DFT results

- intermetallic Pd3Pt3NiSn [Amm2]: r2SCAN formation energy -0.20 eV/atom
- vanadium platinum boride V3PtB4 [Pmmm]: r2SCAN formation energy -0.73 eV/atom